{"compound": "C20H16Br2", "space_group": "P-1", "system": "-1.5% biaxial strain in the (001) plane", "method": "r2SCAN+D3(BJ)", "electron effective mass [m₀]": 1.43}
{"compound": "HfFe5", "space_group": "F-43m", "system": "+1% biaxial strain in the (001) plane", "method": "DFT (r2SCAN)", "calculated band gap [eV]": 0.00}